At the r2SCAN+rVV10 level, BrINi (space group No. 87) shows a magnetic moment of 0.0 μB per atom. At the r2SCAN+U level, AlF7FeNa (space group No. 74) shows a maximum magnetic moment on an individual atom of 4.10 μ_B, a saturation magnetization of 0.00 T and a FM stabilisation energy against the most favourable competing order of -38 meV per magnetic atom. At the r²SCAN level, Ba3O6W (space group No. 225) shows an ω_max(Γ) without LO-TO splitting of 850 cm-1. According to PBE, hexagonal GePd2 (space group No. 189) has a crystal density of 10.25 g/cc, an energy of cohesion of 4.25 eV per atom and a D(EF) of 0.23 per eV per atom. In the lab, it shows a density of 10.69 g/cm³ (Fe2P type, X-ray density).